Hf-Ti-Pd compound HfTi3Pd2 (#99), (110) facet, 8.8 Å film | PBEsol | E_vac − EF: 4.05 eV
Hf6NO (#148), (10-10) facet, 8.0 Å film | HSE06 | E_vac − EF: 3.23 eV
B19′ NiTi, (001) facet, 9.3 Å film | PBEsol | E_vac − EF: 3.95 eV
OsO2Cl2, Cl_Os^0 defect in a sheet, 20-atom cell | r2SCAN+SOC | E_vac − EF: 7.23 eV
V3Mo2 (R-3m), (11-20) surface, 8.5 Å film | WC | E_vac − EF: 4.67 eV
Y-Pt-Au-Zn compound Y3Pt2AuZn3, (10-10)-oriented slab, about 13 Å thick, with La for the outermost Y | HSE06 | E_vac − EF: 2.75 eV
Ba-Ti-Bi compound BaTiBi3 (#194), (10-10) facet, 6.5 Å film | BEEF-vdW | E_vac − EF: 3.97 eV
rhodium platinum germanide (RhPtGe) (#216), (110) facet, 10.1 Å film | MS-PBEl | E_vac − EF: 4.75 eV
rubidium dysprosium oxide (RbDyO2) (#166), (11-20) facet, 6.9 Å film | PBEsol | E_vac − EF: 1.74 eV
Pd-Au compound Pd5Au (#12), (010) facet, 12.4 Å film | PBEsol | E_vac − EF: 4.90 eV
cobalt nickel indium antimonide (CoNi2InSb) (#187), (11-20) facet, 6.2 Å film | optB88-vdW | E_vac − EF: 4.44 eV
LaSc5Zn4, (101) film, about 10 Å thick (on the ordered crystal's own axes), with Hf for the outermost Sc | HSE06 | E_vac − EF: 3.70 eV
Ti2Ru (Cmcm), (010) surface, 19.8 Å film | r2SCAN+D3(BJ)-ATM | E_vac − EF: 4.42 eV
Hf4MoPd3 (P4/mmm), (110) surface, 11.5 Å film | HSE06 | E_vac − EF: 4.03 eV
Pd-Au-Zn compound Pd2AuZn6 (#189), (10-10) facet, 19.1 Å film | TM | E_vac − EF: 4.64 eV
TaNb7 (I4/mmm), (100) surface, 11.6 Å film | r2SCAN+SOC | E_vac − EF: 4.62 eV